Calculated properties

## SrY2ZnO5 (P4/ncc)
PET-MAD, harmonic, on a structure that the potential relaxed and DFT didn't results
lowest Γ-point optical phonon frequency from a machine-learned potential (negative if imaginary): 63 cm⁻¹
highest Γ-point phonon frequency without LO-TO splitting (machine-learning potential): 736 cm⁻¹
minimum phonon frequency over cell-doubling q-points with a machine-learned interatomic potential (negative values denote imaginary frequencies): 42 cm⁻¹
wavenumber of the largest imaginary mode from a machine-learned force field (written as negative, 0 if absent): 0 cm⁻¹
MLIP maximum phonon frequency: 746 cm⁻¹
mean phonon frequency ⟨ω⟩ (MLIP): 282 cm⁻¹